{"formula": "Pb5Se3Te2", "sg": "C2/m", "case": "(100) surface, 19.4 Å film", "xc": "revPBE", "ionization potential [eV]": 4.35}
{"formula": "ordered Ge0.8Si0.2(001) surface", "sg": "C2/m", "case": "11.0 Å layer with hydrogen surface passivation", "xc": "HSE06@PBE", "ionization potential [eV]": 5.11}
{"formula": "corundum-type diindium trisulfide(0001) surface", "case": "5.8 Å slab", "xc": "PW91", "ionization potential [eV]": 5.92}
{"formula": "AlIn2As2Sb(100) surface", "sg": "Imm2", "case": "6.5 Å slab", "xc": "DFT (r2SCAN)", "ionization potential [eV]": 5.09}